First-principles data

TiNi6Zn5 (space group #10) / r2SCAN / L* value 81 / CIE a* 0.00 / b* (CIELAB color) 5 / chroma (C*_ab) 5
MnNi3Al4 (space group #47) / r2SCAN / ω_p 3.30 eV / r.m.s. Fermi speed 3.58 ×10⁵ m/s / ρλ 17.1 ×10⁻¹⁶ Ω m² / minimum plasma energy ħω_p 2.15 eV / maximum plasma frequency 4.32 eV / ρλ product along the best axis 10.6 ×10⁻¹⁶ Ω m²
C11H7ClO3 (space group #2) / r2SCAN+SOC / valence-band spin splitting 0.00 meV / valence-band spin-splitting strength α_v 0.00 eV Å / spin splitting of the conduction band 0.00 meV / spin-splitting coefficient α_CB 0.00 eV Å
BaNd2S4 (space group #62) / r2SCAN+rVV10 / volume 26.7 Å3/atom
Ti4AuSnC2 (space group #187) / r2SCAN / ω_p 3.08 eV / r.m.s. Fermi speed 2.69 ×10⁵ m/s / ρλ 16.6 ×10⁻¹⁶ Ω m² / minimum plasma energy ħω_p 2.25 eV / maximum plasma frequency 3.42 eV / ρλ product along the best axis 13.6 ×10⁻¹⁶ Ω m²
NaTl2MnCl6 (space group #87) / r2SCAN+U+rVV10 / Mn-projected spin moment magnitude from a calculation with spin-orbit coupling 3.74 μ_B / total m_s (with SOC) 4.00 μB per formula unit
La2Rh4AlSi3 (space group #115) / r2SCAN / C11 193 GPa / C12 126 GPa / C13 119 GPa / C33 191 GPa / C44 60.8 GPa / C66 43.8 GPa
Sc5Ni4Si6 (space group #71) / r2SCAN / L* value 76 / CIE a* -1 / b* (CIELAB color) 4 / chroma (C*_ab) 4